| Formula | Space group | Case | Method | Volume per atom [Å³ per atom] |
|---|---|---|---|---|
| tetragonal BaNi2As2 | I4/mmm | -2% uniaxial strain along [001] | MACE-MPA-0 (machine-learned potential) | 20.1 |